Formula & System & Theory & Remark & Molecular adsorption energy (negative if bound) [eV] \\
\hline
a-SiO2 (4.1 OH/nm²) & (1-ethyl-1,4-cyclohexadiene)(ethylbenzene)ruthenium adsorbed on a full inhibitor layer of trimethoxy(propyl)silane (bound by Si(nPr)(OMe)3 + H* → SiC5H13O2* + CH4O; 2.8 per nm²), less one molecule per cell,, simulation cell cross-section 1.45 nm² & rev-vdW-DF2//r2SCAN+rVV10 & not checked against measurements; one patch of a glass that a learned potential made; the slab has a lower form & -0.90 \\
a-Si3N4 with 4.3 NH2/nm² and 4.3 NH/nm² & MoO2Cl2 adsorbed on a full inhibitor layer of CF3C2H4SH (bound by CF3C2H4SH + NH2* → C3H4SF3* + NH3; 3.4 per nm²), less one molecule per cell,, simulation cell cross-section 1.16 nm² & optB88-vdW//r2SCAN+rVV10 & not checked against measurements; one patch of a glass that a learned potential made; the reference layer relaxed to a lower form; the slab has a lower form & -0.90 \\